Calculated properties

Within DFT (r2SCAN), Ca2NiPdN (P4/mmm) is found to have a heat of formation of -0.7 eV/atom.
Zr2CoAu (Amm2, no. 38) was studied in DFT (r2SCAN), where its heat of formation equals -0.4 eV/atom.
Ac2PaSnN5 (Cmc21, no. 36) was studied in DFT (r2SCAN), where its heat of formation equals -1.2 eV/atom.
Within DFT (r2SCAN), La2Rh5Cu2Sb (P4/mbm, no. 127) is found to have a heat of formation of -0.5 eV/atom.